DFT results

Q: What does HSE06 + spin-orbit coupling give for the junction between Ge1−xSnx (x = 0.125) and Si1−xGex (x = 0.71875), pseudomorphic on Ge(001)?
A: The electron barrier from the first layer into the second is -0.0323 eV, the hole barrier from the first layer into the second is 0.423 eV and the calculated second layer's gap is 0.774 eV.

Q: What does r2SCAN meta-GGA give for the AlAs(001)/Rh2Si interface?
A: The interface energy is 0.848 J/m².

Q: What does r2SCAN+rVV10 with HSE06 band edges give for P4/nmm PrOI(001) on I-42d CuInS2(110) (remark: 4f levels left out)?
A: The valence offset (film less substrate) is -1.05 eV and the conduction offset (film less substrate) is 2.09 eV.

Q: What does r2SCAN+rVV10 give for fcc Pt(100)/cubic ScF3(100) (remark: this method failed a lab check: work of separation)?
A: The work of separation is 0.434 J/m².